Simulation summary

Ag2 Al1 B1 S4 (I-4) was studied in DFT (r2SCAN), where its lattice thermal conductivity in its best direction at 300 K by the Boltzmann equation in r2SCAN equals 1.28 W/(m K).

CdGaSbTe (R3m) was studied in DFT (r2SCAN), where its lattice thermal conductivity in its best direction at 300 K by the Boltzmann equation in r2SCAN equals 7.96 W/(m K).

Within DFT (r2SCAN), Ca2SnO4 (Pbam) is found to have a lattice thermal conductivity in its best direction at 300 K by the Boltzmann equation in r2SCAN of 16.96 W/(m K).

Within DFT (r2SCAN), the calcium titanium oxide Ca2TiO4 (P4_122) is found to have a lattice thermal conductivity in its best direction at 300 K by the Boltzmann equation in r2SCAN of 5.59 W/(m K).